Calculated properties

Ge(111), with one H on each top Ge atom, after adsorbing 3.2 HCl per nm², 1.25 nm² cell by r²SCAN+rVV10 (remark: a rebuilt layer, which a real surface needn't reach; from a provisional projection) => mean ICOHP of the intact back bonds to Ge before the modification (lifted surface Ge bonded to 1 Cl and 1 H of the added atoms) -5.29 eV, mean ICOHP of the intact back bonds to Ge after the modification (lifted surface Ge bonded to 1 Cl and 1 H of the added atoms) -5.35 eV